| Formula | System | Method | Remark | Result |
|---|---|---|---|---|
| bare W(110) | tetrakis(dimethylamido)hafnium adsorbed on a full inhibitor layer of acetylacetone (enol) (bound by Hacac → C5H7O2* + ½ H2; 2.7 per nm²), 1.48 nm² cell | transition-state theory on optB88-vdW//r²SCAN+rVV10 | not checked against measurements; with estimated vibrations | Ea(molecular desorption, 250 °C) in the Arrhenius rate law 0.82 eV; common logarithm of k_des in s⁻¹ for the molecularly adsorbed species leaving intact at 150 °C 9.3; common logarithm of k_des in s⁻¹ for the molecularly adsorbed species leaving intact at 250 °C 11.2; common logarithm of k_des in s⁻¹ for the molecularly adsorbed species leaving intact at 350 °C 12.5 |
| amorphous Al2O3 with 7.2 OH per nm² | MoO2Cl2 adsorbed on a full inhibitor layer of butyltrihydroxysilane (bound by Si(nBu)(OH)3 + OH* → SiC4H11O3* + H2O; 3.6 per nm²), 1.11 nm² cell | transition-state theory on r²SCAN+rVV10 | not checked against measurements; one patch of a glass that a learned potential made; the slab has a lower form; with estimated vibrations | Ea(molecular desorption, 400 °C) in the Arrhenius rate law 0.83 eV; log10 of the attempt frequency for molecular desorption in s⁻¹ at 400 °C 17.3; common logarithm of k_des in s⁻¹ for the molecularly adsorbed species leaving intact at 250 °C 9.3; common logarithm of k_des in s⁻¹ for the molecularly adsorbed species leaving intact at 400 °C 11.1; common logarithm of k_des in s⁻¹ for the molecularly adsorbed species leaving intact at 550 °C 12.2 |